{"formula": "monoclinic ordered Sn0.2Ge0.6Si0.2", "sg": "Cm", "case": "neutral silicon vacancy defect (Vac_Si) (site 2 of 2), 30-site supercell", "xc": "HISS", "density of states N(E) averaged over approximately E_F ± 0.4 eV [states/eV per atom]": 0.162}
{"formula": "AlB2-type ScB2", "sg": "P6/mmm", "case": "scandium-site lead (Pb_Sc), x_Pb = 6.25%", "xc": "r2SCAN meta-GGA", "a [Å]": 3.138, "cell length c [Å]": 3.588, "mean dopant–neighbour distance over the 12 closest atoms [Å]": 2.665, "volume change per atom [%]": 1.461}
{"formula": "monoclinic Li3TaNb2Co3Al3", "sg": "Cc", "xc": "GGA-PBEsol", "Voigt–Reuss–Hill shear modulus [GPa]": 84.84, "E_Hill [GPa]": 210.9, "Poisson's ratio ν_H in the Hill approximation": 0.243, "v_L (polycrystal) [km s⁻¹]": 6.094, "transverse sound velocity v_t of the polycrystalline aggregate [km s⁻¹]": 3.550, "Debye characteristic temperature from elastic data [K]": 495.3}
{"formula": "B1 AgBr", "case": "(001) facet, 14.2 Å thick", "xc": "r2SCAN meta-GGA", "VBM depth below vacuum [eV]": 5.58, "experiment": "AgBr (Fm-3m): ionisation energy = 6 eV (p-type)"}
{"formula": "orthorhombic Zr2Ti3NbN6", "sg": "Pmm2", "case": "neutral nitrogen vacancy defect (Vac_N) (site 4 of 6), 48-site supercell", "xc": "r2SCAN meta-GGA", "density of states N(E) averaged over approximately E_F ± 0.4 eV [states/eV per atom]": 0.393}
{"formula": "rhombohedral KN3", "sg": "R-3m", "case": "(10-10) facet, 10.7 Å thick", "xc": "GGA-PBEsol", "surface energy γ [J/m2]": 0.32}
{"formula": "tetragonal Zr4NbC4", "sg": "I4/m", "case": "(001) facet, 7.0 Å thick", "xc": "r2SCAN+SOC", "WF [eV]": 3.60}
{"formula": "orthorhombic Hf3Zr2TiAg6", "sg": "Cmm2", "xc": "r2SCAN+SOC", "density of states N(E) averaged over approximately E_F ± 0.4 eV [states/eV per atom]": 0.516, "alloy formation enthalpy from the P4mm parent compounds HfZrAg2 and HfTiAg2 [meV atom⁻¹]": 8.014}
{"formula": "Pt8Al", "sg": "I4/mmm", "case": "(100) surface, 16.5 Å film", "xc": "r2SCAN+SOC", "WF [eV]": 5.15}
{"formula": "tetragonal Cs3MnF7", "sg": "P4/mbm", "case": "cesium-site strontium (Sr_Cs) (10-fold site), site fraction 1/12", "xc": "GGA-PBEsol", "remark": "doubtful: the moment doesn't fit the electron count, so bands are partly filled on this k-mesh", "total spin magnetic moment of the cell [μ_B]": 12.86, "maximum site-projected spin moment [μ_B]": 2.874}
{"formula": "simple hexagonal graphite (C)", "xc": "N12-SX", "computed bandgap energy [eV]": 0.00, "experiment": "C (phase not stated): band gap = 5.5 eV (indirect)"}
{"formula": "Ti2TaSi6", "sg": "C222", "case": "V substituting for Ta, 1 in 4", "xc": "r2SCAN+SOC", "density of states N(E) averaged over approximately E_F ± 0.4 eV [states/eV per atom]": 0.307}
{"formula": "rhombohedral SrCu", "sg": "R-3m", "case": "(11-20) facet, 6.4 Å thick", "xc": "GGA-PBEsol", "density of states N(E) averaged over approximately E_F ± 0.2 eV [states/eV per atom]": 0.630}
{"formula": "trigonal Sn2GeSe3", "sg": "P3m1", "case": "(11-20) facet, 4.1 Å thick", "xc": "HSE06 hybrid DFT", "average nearest-neighbor distance [Å]": 2.666, "slab thickness d between the centres of the outermost atoms [Å]": 2.225, "shortest interatomic contact [Å]": 2.579}
{"formula": "orthorhombic TaMoS2Se2", "sg": "Pmc21", "case": "neutral antisite selenium on the sulfur sublattice (Se_S) (next to 1 Mo and 2 Ta), 24 atoms per supercell, pure elements as reference", "xc": "HSE06+D3(BJ)", "remark": "doubtful: it includes the strain energy of another functional's geometry", "energy of formation [eV]": 0.41}
{"formula": "monoclinic GeSiC", "sg": "Cm", "case": "(010) facet, 6.6 Å thick", "xc": "GGA-PBEsol", "surface energy γ [J/m2]": 1.26}
{"formula": "Si4C3Sn", "sg": "R3m", "case": "neutral Si vacancy (next to 1 C), 32-atom cell, from the pure elements", "xc": "PET-MAD-S 1.6 (machine-learned potential)", "energy of formation [eV]": 0.95}
{"formula": "orthorhombic Ni8ZnSi2", "sg": "Immm", "case": "(001) facet, 15.8 Å thick", "xc": "HSE06 hybrid DFT", "density of states N(E) averaged over approximately E_F ± 0.2 eV [states/eV per atom]": 0.363}
{"formula": "rhombohedral Ru2CoCu4Al", "sg": "R3m", "xc": "r2SCAN+rVV10", "density of states N(E) averaged over approximately E_F ± 0.4 eV [states/eV per atom]": 0.538, "spin polarisation in the vicinity of the Fermi level [%]": -6.49, "maximum site-projected spin moment [μ_B]": 2.102}
{"formula": "tetragonal La2IrPd", "sg": "P4/mmm", "case": "(110) facet, 10.1 Å thick", "xc": "HSE06 hybrid DFT", "computed bandgap energy [eV]": 0.00}
{"formula": "alpha-SrUO4", "case": "oxygen-site sulfur (S_O) (10-fold site), x_S = 6.25%", "xc": "LDA+SOC", "computed largest energy gap near the Fermi level [eV]": 1.467, "computed energy gap between occupied and unoccupied states [eV]": 1.467}
{"formula": "CrCuAl2", "sg": "P4/mmm", "case": "neutral Al-on-Cr antisite, 32-atom cell", "xc": "optB88-vdW", "density of states N(E) averaged over approximately E_F ± 0.4 eV [states/eV per atom]": 0.568, "spin polarisation in the vicinity of the Fermi level [%]": -4.65, "total spin magnetic moment of the cell [μ_B]": 10.61, "maximum site-projected spin moment [μ_B]": 1.812}
{"formula": "tetragonal CuAlSnSe4", "sg": "I-4", "xc": "GAM", "computed largest energy gap near the Fermi level [eV]": 0.790, "computed energy gap between occupied and unoccupied states [eV]": 0.790, "experiment": "CuAlSnSe4 (tetragonal): band gap = 1.9 eV"}
{"formula": "tetragonal YSc4", "sg": "I4/m", "case": "(110) facet, 20.7 Å thick", "xc": "DFT-LDA", "density of states N(E) averaged over approximately E_F ± 0.2 eV [states/eV per atom]": 1.998}
{"formula": "Ba2LaPd4Sn3", "sg": "P-4m2", "case": "neutral Pd vacancy (site 3 of 3), 30-atom cell, from the pure elements", "xc": "MACE-MPA-0 (machine-learned potential)", "energy of formation [eV]": 1.55}
{"formula": "TiFeCoSn", "sg": "F-43m", "case": "(110) surface, 6.3 Å film", "xc": "SOGGA", "magnetic moment per atom [μB per atom]": 0.42}
{"formula": "orthorhombic Mg4NiZn", "sg": "Fmmm", "case": "zinc-site gallium (Ga_Zn), site fraction 1/4", "xc": "optB88-vdW", "density of states N(E) averaged over approximately E_F ± 0.4 eV [states/eV per atom]": 0.408}
{"formula": "monoclinic WMo2Ge3Si3", "sg": "Cm", "case": "neutral molybdenum vacancy defect (Vac_Mo) (next to 6 Ge and 4 Si), 27-site supercell", "xc": "HSE12s", "density of states N(E) averaged over approximately E_F ± 0.4 eV [states/eV per atom]": 0.121}
{"formula": "cubic RuPdGaAl", "sg": "F-43m", "xc": "HISS", "density of states N(E) averaged over approximately E_F ± 0.4 eV [states/eV per atom]": 0.267}
{"formula": "Sr2B2S5", "sg": "P1", "case": "neutral B-on-S antisite (site 3 of 5), 36-atom cell, from the pure elements", "xc": "MACE-MPA-0 (machine-learned potential)", "energy of formation [eV]": 4.79}
{"formula": "orthorhombic MgSnN2", "sg": "Pna21", "case": "tin-site vanadium, site fraction 1/8", "xc": "r2SCAN meta-GGA", "total spin magnetic moment of the cell [μ_B]": 0.926, "maximum site-projected spin moment [μ_B]": 0.737}
{"formula": "tetragonal ordered TaW0.5Mo0.5", "sg": "P4mm", "xc": "GGA-PBEsol", "density of states N(E) averaged over approximately E_F ± 0.2 eV [states/eV per atom]": 0.588, "mean Fermi velocity ⟨v_F⟩ [10⁵ m/s]": 7.333}